{"compound": "CuIrTi4", "system": "(110)-oriented film, ca. 8 Å thick, outermost copper exchanged for gold", "method": "DFT-r2SCAN", "density of electronic states g(E) within roughly 0.2 eV on either side of the Fermi level [states/eV per atom]": 0.827, "spin polarisation in the vicinity of the Fermi level [%]": 8.97, "maximum site-projected spin moment [μ_B]": 0.965}